DFT results

formula  space group  system  method  remark  E_form (E_F at midgap) [eV]
O4 Sc1 Ta1  Pnc2  Sc_i center, at the allowed chemical potentials that minimize its formation energy  r²SCAN with HSE06 band edges  further charges may be stable  -1.29
Al1 B3 Ba3 O9  R-3  K_Ba center, at the allowed chemical potentials that minimize its formation energy  r²SCAN with HSE06 band edges  further charges may be stable  -0.56